We ran rev-vdW-DF2 on CHCCC adsorbed on the Ru (0001) facet and found that its total net Bader charge summed over the adsorbate atoms is -1.01 e, its work function change upon adsorption at one adsorbate per 1.02 nm² is -0.27 eV and its highest unscaled harmonic adsorbate frequency ω_max is 3058 cm-1.